Computed values

formula; space group; case; functional; remark; work function [eV]
NbWMo3; I4mm; (100) surface, 9.5 Å film; PBEsol; -; 4.08
AlFe2Zn(100) surface; I-4m2; film 7.2 angstroms in thickness; PBEsol; -; 4.59
S3SnTeZr; -; 2D form; PBEsol; doubtful; 5.57
Al2Ca3Ga4(010) surface; C2/m; film 4.4 angstroms in thickness; r2SCAN+SOC; -; 2.64